{"compound": "In2GaAlO6", "space_group": "P-6m2", "method": "PBEsol", "ε∞ (isotropic average)": 4.232}
{"compound": "MnAlO3", "space_group": "P-1", "system": "V_Al^{0}, supercell size: 30 atoms", "method": "PBE", "average outward displacement of the defect's nearest neighbors [Å]": 0.206, "greatest distance moved by any host atom [Å]": 0.453}
{"compound": "HfNbC2", "system": "(11-20) film, about 8 Å thick ({110} on the underlying cubic axes), with W for the outermost Nb", "method": "PBE", "work function φ [eV]": 3.82}
{"compound": "SnGe2Si9", "space_group": "P31m", "method": "r²SCAN", "enthalpy of formation [eV/atom]": 0.06}
{"compound": "tetragonal hafnia", "method": "HSE06@PBE", "theoretical energy gap [eV]": 6.50, "experiment": "HfO2 (phase not stated): band gap 5.8 eV (approximate value)"}
{"compound": "gamma-copper iodide", "system": "(110) facet, thickness t = 10.5 Å", "method": "PBEsol", "surface energy [J/m^2]": 0.16}
{"compound": "Sn2GeSe6", "space_group": "C2/m", "method": "PET-OMat-S+D3(BJ) (machine-learned potential)", "bulk modulus B0 [GPa]": 31}
{"compound": "WSTe", "space_group": "R3m", "system": "freestanding sheet, thickness 1 layer", "method": "HSE06", "remark": "doubtful", "electron affinity [eV]": 4.30}
{"compound": "Sn2PtSSe5", "space_group": "Cm", "system": "freestanding sheet, thickness 1 layer", "method": "rev-vdW-DF2", "remark": "doubtful", "electron affinity [eV]": 4.96}
{"compound": "TiVSi4", "space_group": "P21/m", "system": "W_V, 1-in-4 replacement", "method": "PBEsol", "density of states within about 0.4 eV of the Fermi energy [states/eV per atom]": 0.509}
{"compound": "W2MoSi6", "space_group": "C222", "system": "(001) facet, thickness t = 13.3 Å", "method": "AM05", "remark": "doubtful: it includes the strain energy of another functional's geometry", "surface energy [J/m^2]": 2.38}
{"compound": "TiTaSi4", "space_group": "C2/m", "method": "optB88-vdW", "density of states within about 0.4 eV of the Fermi energy [states/eV per atom]": 0.405}
{"compound": "rock-salt gadolinium nitride", "system": "(001) facet, thickness t = 4.9 Å", "method": "PBEsol", "magnetic moment [Bohr magnetons per atom]": 3.50}
{"compound": "cubic europium(II) chloride", "method": "PBEsol", "magnetic moment [Bohr magnetons per atom]": 2.33}
{"compound": "MgHfO3", "space_group": "R3c", "method": "PBEsol", "unit-cell edge length a [Å]": 5.250, "c-axis lattice parameter [Å]": 14.14}
{"compound": "dhcp aluminum", "system": "(0001) facet, thickness t = 16.5 Å", "method": "r²SCAN", "density of states within about 0.2 eV of the Fermi energy [states/eV per atom]": 0.399}